hydroxylated monoclinic ZrO2(001), with 7.5 bridging OH per nm², etch step *Zr + *OH + HCl(g) → *Zr-Cl + H2O(g) (HCl turning OH into H2O), supercell cross-section 1.07 nm² by r2SCAN+rVV10 (remark: not checked against measurements) -> energy change on adsorption of the intact reactant (negative if bound) -0.41 eV, overall reaction energy (isolated reactants to isolated products) 0.23 eV, ΔE on going from isolated reactants to isolated products at the preferred site among those tested 0.01 eV, ΔE (separated reactants → adsorbed products) -0.98 eV
Si(100)-(2×1), with one Cl on each dimer atom, etch step Cl2(g) → Cl (held as an anion, near the surface but with no covalent bond to it) + Cl (on a further Si and a further Si), with the surface's Si-Si parted (the first reaction of Cl2 near the Si-Si back bond of (*Si)SiCl3; once the site has reacted with 2 Cl2), 1.18 nm² cell by r2SCAN+rVV10 (remark: not checked against measurements; includes the strain of a crowded layer) -> energy of adsorption before the reaction step (negative if bound) -0.19 eV, energy of the product relative to the separated reactants 0.37 eV
Si(001)-2x1:H containing one Ge atom in the subsurface position right below the reaction site, reaction SiCl2(g) + H* → SiHCl2* (insertion in a surface bond) at a surface Si atom, periodic surface cell, 2.36 nm² by ωB97M-V//r2SCAN+rVV10 (remark: not checked against measurements) -> energy of adsorption before reaction, with negative values for bound states -0.55 eV, E(product) − E(separated reactants) -1.79 eV
a-Si3N4 (4.3 F nm⁻², 4.3 NH nm⁻²), etch step (*N)SiF3 + HCl(g) → *NH + SiClF3(g) (HCl breaking the last Si-N back bond; once the site has reacted with 2 HF), scission of the 1.68 Å bond at the Si with starting bonds Si-F 1.57, 1.57, 1.58 Å and Si-N 1.68 Å, in-plane cell area 1.16 nm² by rev-vdW-DF2//r2SCAN+rVV10 (remark: not checked against measurements; one patch of a glass that a learned potential made; one site of one small amorphous model; the reference surface relaxed to a lower form; the surface is metastable, as it has a lower form) -> energy change on adsorption of the intact reactant (negative if bound) -0.32 eV
α-cristobalite SiO2(101) with 4.9 ≡Si-OH per nm² (one OH per surface Si bearing it), etch step (*O)2(*S)SiF + HF(g) → (*O)(*S)SiF2 + *OH (HF breaking the Si-O back bond; S in place of one of the site's O neighbours), 1.63 nm^2 surface supercell by r2SCAN+rVV10 (remark: not checked against measurements) -> energy of adsorption before the reaction step (negative if bound) -0.73 eV, energy of the product relative to the separated reactants 0.03 eV, lowest reaction energy found among the sites, separated reactants to product -0.34 eV
hydroxylated HfO2 (monoclinic) (-111), 2.3 terminal + 2.3 bridging OH/nm^2, reaction O-H* + HfCp(NMe2)3 → O-Hf(C5H5)(NMe2)2* + HNMe2 (first ligand exchange), periodic surface cell, 1.31 nm² by rev-vdW-DF2//r2SCAN+rVV10 (remark: not checked against measurements) -> energy of adsorption before reaction, with negative values for bound states -0.72 eV, best-site reaction energy including product desorption, from separated reactants to separated products (best of the sites found) -2.57 eV
clean Si(001)-2×1 with one C atom at the nearest top-layer site of the same type, not bonded to the site, reaction SiH4(g) → SiH3* + H* (dissociative adsorption) at the two atoms of one dimer (bare Si and bare Si), periodic surface cell, 2.36 nm² by rev-vdW-DF2//r2SCAN+rVV10 (remark: not checked against measurements) -> energy of adsorption before reaction, with negative values for bound states -0.34 eV, E(product) − E(separated reactants) -2.07 eV
H-covered Ge(110) surface, apart from the reacting sites, reaction Ga(CH3)3(g) → Ga(CH3)2* + CH3* (dissociative adsorption) at two bonded surface atoms (bare Ge and bare Ge), periodic surface cell, 1.36 nm² by HSE06-D3(BJ)//r2SCAN+rVV10 (remark: not checked against measurements) -> energy of adsorption before reaction, with negative values for bound states -0.71 eV, E(product) − E(separated reactants) -2.28 eV
bare α-Al2O3(0001), etch step CH3F(g) → CH3 (on 1 O) + F (on 1 Al) (CH3F breaking its C-F bond), 1.37 nm² cell by rev-vdW-DF2//r2SCAN+rVV10 (remark: not checked against measurements) -> energy of adsorption before the reaction step (negative if bound) -0.90 eV, energy of the product relative to the separated reactants -1.76 eV
fluorinated wurtzite ZnO(10-10), with 11.9 F per nm², ligand transfer F* + Sn(acac)2 → acac* + SnF(acac), which hands acac to a top Zn atom (originally bonded to 4 F and 1 O), 1.34 nm² cell by HSE06-D3(BJ)//r2SCAN+rVV10 (remark: not checked against measurements; the surface is metastable, as it has a lower form) -> energy of adsorption before the reaction step (negative if bound) -1.60 eV, ΔE_rxn (separated reactants → adsorbed products, before desorption) -2.10 eV, ΔEr between separated reactants and separated products, surface in its lowest-lying structure found -0.85 eV